Simulation summary

With r2SCAN, we obtain for cation-anion co-doped m-ZrO₂ (P21/c), Y on 6.25% of cation sites, H on 3.12% of anion sites (fully relaxed Zr₃₀Y₂O₆₂H₂ supercell, one special quasi-random structure) (remark: not checked against measurements) a mean electronic dielectric constant of 4.79.

With r2SCAN, we obtain for a vacancy–fluorine defect pair (v_Ga–Fᵢ) in hexagonal gallium mononitride (net spin moment: 1 μB for charge -1, 0 μB for charge -2) (remark: the spin is unsure; this method missed its lab check) a (-1/-2) level relative to the valence band maximum of 1.50 eV and a (-1/-2) level's depth below the conduction band minimum of 0.86 eV.

With HISS + transition-state theory with a kT/h prefactor, we obtain for an O vacancy near the interface of SiO2 on the polar faces of GaN (1.1 Å into the amorphous SiO2 from interface 2, the N face, (000-1), of GaN against SiO2, total charge 0, reaction: Si-Si + HF → Si-F + H-Si) (remark: one path at one site in one model; more than one step, with one saddle converged; not checked against measurements) a base-10 logarithm of the zero-point-corrected forward rate in s⁻¹ at 125 °C of -12.3, a base-10 logarithm of the zero-point-corrected forward rate in s⁻¹ at 400 °C of -1.8, a log10 of the ZPE-corrected reverse rate constant in s⁻¹ at 125 °C of -12.5 and a log10 of the ZPE-corrected reverse rate constant in s⁻¹ at 400 °C of -1.9.

Calculations on a C atom (in C5H12CuNO; bonded to 3 H and N; 2.8 Å above the adsorbate-free surface's top heavy atom) of the adsorbed product of the step O-H* + Cu(dmap)2 → O-Cu(dmap)* + Hdmap (dmap = 1-dimethylamino-2-propoxo) on hydroxylated α-cristobalite SiO₂(101) (single silanols, 4.9 OH/nm²) (θ = 0.61 nm⁻²) with HSE06 ΔSCF on r²SCAN+rVV10 geometries (remark: its lab check passed, but had no case like this; the product may have lower forms) yield a C 1s core-level binding energy (CLBE, from the surface's pre-adsorption vacuum level, aligned to one measured peak) of 292.29 eV.

With PBEsol ΔSCF on r²SCAN geometries, we obtain for S on C's site next to S on C's site in C in Fd-3m (charge -2, atom: S with 5 C at 1.79 to 1.94 Å and 1 S at 2.34 Å, part of the defect) (remark: such values missed their lab check, which had only other elements; one k-point can split like atoms by about 0.3 eV) a S 2p core-level shift with respect to S_C in the +2 charge state of -6.66 eV.

Calculations on the second intermediate in the aqueous cleavage of the Si-N bond of Si(NH2)(OH)2-NH2 (a cluster model of silicon nitride) by F⁻ with NH4⁺ (3 further explicit waters, etchant at 1 mol/L, its parts already together, associative path; at this point: adduct) with B3LYP-D4/C-PCM yield a distance between the central Si and the leaving N of 1.977 angstrom, a Si–F distance to the incoming group of 1.716 angstrom and a bond angle between the newly attached and departing groups of 179 degrees.

With r2SCAN, we obtain for bismuth on the tantalum site in tantalum disilicide in P6₂22 (remark: not checked against measurements) a Bi impurity formation energy, referenced to bulk Bi and bulk Ta of 7.23 eV.

With PBEsol, we obtain for the band of the Al-O stretch of OH bonded to Al (mixed with the skeletal bend at Ga bonded to five O; the lower in wavenumber of 2 such; one mode per cell) at the reacting site after the step O-AlMe(OiPr)* + H2O → O-Al(OH)(OiPr)* + CH4 (earlier: AlMe2(OiPr) monomer binds at O-H and loses Me as CH4) on amorphous InGaZnO4 with 6.9 OH per nm² (1.2 nm² cell) (remark: not checked against measurements; one small patch, and a learned potential made the glass; the product may have lower forms; rough, from few k-points) an absolute IR intensity A per cell (E ∥ surface, both directions summed) of 120 km/mol.

With r2SCAN, we obtain for moly disilicide in P6₂22 (C40-type, [21̄1̄0] tensile loading, transverse and shear stresses relaxed) (remark: treated as a metal, though r2SCAN gives it a small gap) a transverse strain ε_⊥ orthogonal to [0001] and the load under an applied tensile strain of 15% of -0.3 %, a transverse strain ε_⊥ orthogonal to [0001] and the load under an applied tensile strain of 17.5% of -0.3 %, a transverse strain ε_⊥ orthogonal to [0001] and the load under an applied tensile strain of 20% of -0.2 % and a transverse strain ε_⊥ orthogonal to [0001] and the load under an applied tensile strain of 22.5% of 0.0 %.

Calculations on P on Ga's site in zinc-blende GaP in F-43m (charge +1, Td symmetry, atom: the defect's P, with 4 P as neighbours) with r2SCAN (remark: the cell may be too small) yield an Einstein wavenumber ν̃_E in the stiffest direction with the remaining atoms held fixed of 287 cm⁻¹, a second-highest vibrational wavenumber from the single-atom partial Hessian (all other atoms frozen) of 285 cm⁻¹ and a lowest vibrational wavenumber from the single-atom partial Hessian (all other atoms frozen) of 283 cm⁻¹.

Calculations on a carbon–calcium defect pair (C_O–Ca_Hf) in baddeleyite-type hafnium(IV) oxide (charge 0, spin 1, on the O site with 3 Hf at a mean 2.08 Å, about C1 symmetry, nucleus: O with 3 Hf at 2.02 to 2.10 Å, 2.67 Å from the atom with the most spin) with r²SCAN on HSE06 geometries (remark: in a test radical the isotropic part was over 25% off the all-electron value) yield an isotropic ¹⁷O hyperfine constant A_iso of -12.4 MHz and a ¹⁷O dipolar hyperfine coupling T (A∥ = a_iso + 2T) of -4.27 MHz.

Calculations on C on Ga's site with added H near the interface of Si3N4 on the polar faces of GaN (at a depth of 0.5 Å in GaN, measured from interface 1 between its Ga face (0001) and Si₃N₄) with r2SCAN (remark: one site in one model; not checked against measurements) yield an E_bind(H) (relative to the isolated atom, ε_F at the VBM of GaN, positive if exothermic) of 4.45 eV and a H binding energy relative to the gas-phase atom (positive when bound, E_F midway between the VBM and CBM of GaN) of 3.26 eV.

Calculations on the reaction SiH3N(CH3)2* → SiH2N(CH3)2* + H* on Si-terminated C54-TiSi2(111) precovered with 3.7 N(CH3)2 per nm² (1.36 nm² cell) with optB88-vdW//rev-vdW-DF2 (remark: the same calculation in rev-vdW-DF2 missed its lab check on clean surfaces' barriers; an adsorbed state may be short-lived; it may split as it lands; the layer rearranges into a higher form than its reference, and a lower one may exist) yield an E_TS − E_IS, with the adsorbed reactant as initial state of 0.64 eV.

With r²SCAN+rVV10, we obtain for one Cl2 molecule in amorphous SiO₂ containing one OH for every six silicon atoms (simulated as Si₃₆O₇₅H₆) (static geometry at the minimum-energy site of one simulation cell, centre 2.83 Å from the closest atom of the guest-free glass, closest contact Cl···O = 2.58 Å) (remark: the glass is a bond-switching model) a guest harm. vib. freq. (highest, glass fixed) of 510 cm⁻¹, a 2nd highest harmonic normal-mode frequency of the gas species with the glass network fixed of 160 cm⁻¹, a 3rd highest harmonic frequency of the guest (host atoms fixed) of 140 cm⁻¹, a harmonic wavenumber ν̃ of the 4th highest guest mode in a rigid glass matrix of 110 cm⁻¹, a harmonic wavenumber ν̃ of the 5th highest guest mode in a rigid glass matrix of 100 cm⁻¹ and a harmonic wavenumber ν̃ of the 6th highest guest mode in a rigid glass matrix of 50 cm⁻¹.

With r2SCAN, we obtain for Li segregated at the Σ5 (310)[001] symmetric tilt grain boundary in fcc Cu (solute on the Cu site 1.1 Å away from the interface plane, boundary area of 0.81 nm² per solute atom) (remark: this method missed its lab check) a segregation energy relative to a substitutional site in bulk Cu (negative = favorable segregation) of -0.05 eV.

With r2SCAN, we obtain for Cl substituting for Mo at the tetragonal MoSi₂(110)/N-terminated WC-type TaN(0001) coincidence interface (A = 0.71 nm² per solute, coincidence lattice of 4:9 surface meshes, azimuthal rotation 0.1°, TaN strained by 2.8% and 2.5%) (remark: not checked against measurements; an idealized interface, with no sites tried inside the TaN; may depend strongly on the coverage; the fracture surfaces are metastable; the host has moments that may be an artifact) a free-surface segregation energy E_seg^FS (solute on the TaN fracture surface, referenced to a substitutional site in bulk MoSi₂, negative if bound) of -10.79 eV.